Simulation summary

crystal & system & theory & remark & result \\
\hline
SiO2 on Si(001) & O vacancy (charge 0; 0.5 Å into the amorphous SiO2 from the interface; nearest its centre are Si at 1.3 Å, Si at 1.4 Å and O at 2.4 Å) in a stack & PBEsol on HSE06 geometries & atoms' shifts narrowly missed their lab check; one small model of the interface & defect-induced initial-state Si 2p core-level shift for one atom 4.2 Å from the defect center 0.04 eV \\
SiO2 on Si3N4 & Si dangling bond (backed by three N) (charge -1; 6.9 Å into the amorphous Si3N4 from the interface; nearest its centre are Si at 0.0 Å, N at 1.8 Å and N at 1.9 Å) in a stack & PBEsol on HSE06 geometries & atoms' shifts narrowly missed their lab check; one small model of the interface & defect-induced initial-state Si 2p core-level shift for one atom 2.8 Å from the defect center -0.59 eV; defect-induced initial-state N 1s core-level shift for one atom 2.8 Å from the defect center -0.51 eV; defect-induced initial-state Si 2p core-level shift for one atom 2.9 Å from the defect center -0.56 eV; defect-induced initial-state Si 2p core-level shift for one atom 3.1 Å from the defect center -0.67 eV; initial-state Si 2p core-electron binding energy shift (ΔCEBE) induced by the defect on one atom lying 3.2 Å from its centre, the lower in value of 2 classes at that radius -0.81 eV; initial-state contribution to the defect-induced Si 2p binding-energy shift ΔE$_{B}$ of an individual atom 3.2 Å from the defect center (algebraically higher of 2 distinct shifts at that distance) -0.53 eV \\